Simulation summary

Mo₄S₇Te (P3m1); r2SCAN+D3(BJ); lattice constant a: 3.211 Å; lattice constant c: 25.13 Å
intermetallic BaAg₅Zn₂ (Immm); PBEsol; volume: 20.2 Å³ per atom
SrScP, (100) film, about 10 Å thick (on the ordered crystal's own axes), with Sn for the outermost Sc; r²SCAN; work function: 3.17 eV
intermetallic In₈Al, film, in (100) orientation,, around 10 angstroms thick, outermost indium swapped out for lead; optB88-vdW (remark: doubtful); density of states within about 0.2 eV of the Fermi level: 0.500 states/eV per atom
intermetallic Y₂Rh₂Zn (C2/c), (010) facet, t_film = 5.3 Å; r2SCAN+SOC (remark: doubtful: it includes the strain energy of another functional's geometry); surface energy: 1.40 J/m²
sodium lithium tin bromide (NaLiSn₂Br₆) (R3), substitutional Sb on the Sn site (Sb_Sn) (site 1 of 2), 1 of 6 replaced; PBEsol; net spin moment of the cell: 1 μB; largest spin moment on one atom: 0.361 μB
In2AsSb (Pmc21), (110) surface, 7.7 Å film; PET-OMAD-S+D3(BJ) (machine-learned potential); surface energy: 0.63 J/m²
Ga₆P₅Sb (Cm); r2SCAN+rVV10; hole mass (harmonic mean over directions): 0.210 m_e
Ba₃NF₃ (P2₁/m), (010) facet, t_film = 8.0 Å; HSE06; calculated smallest direct gap: 1.575 eV
thallium mercury bromide (Tl₂HgBr₄) (C2/m); PET-MAD-S 1.6 (machine-learned potential); volume: 34.8 Å³ per atom
intermetallic La₂IrAg (R3̄m), (101̄0) facet, t_film = 12.1 Å; optB88-vdW (remark: doubtful: it includes the strain energy of another functional's geometry); surface energy: 1.15 J/m²
beta-AgAlO₂, substitutional B on the Al site (B_Al), 1 of 8 replaced; PET-MAD-S 1.6+D3(BJ) (machine-learned potential); substitution energy: 1.94 eV